First-principles data

Pb3Co11Si2 in #123 / SevenNet-0 (machine-learned potential) / bulk modulus B: 143 GPa
Nb2TaTiC3 in #160 / DFT (PBEsol) / bulk modulus B: 259 GPa
PbF3 in Fm-3m / DFT (PBEsol) / bulk modulus B: 51 GPa
AlB2-type YB2 in P6/mmm / PET-OMat-S (machine-learned potential) / bulk modulus B: 150 GPa
BaScTe3 in C2/m / PET-OMAD-S+D3(BJ) (machine-learned potential) / bulk modulus B: 34 GPa
Ga2AlNP2 in I-4m2 / DFT (PBEsol) / bulk modulus B: 105 GPa
WMoTi2Ge4Si4 in #21 / PET-OMAD-S (machine-learned potential) / bulk modulus B: 159 GPa
Hg4CdSe3STe in #20 / PET-OMat-S (machine-learned potential) / bulk modulus B: 41 GPa